Simulation summary

[r2SCAN meta-GGA] BaSnO3 in Pm-3m, cubic perovskite structure: lattice constant a = 4.133 Å [lab value: a = 4.108 Å (cubic perovskite)]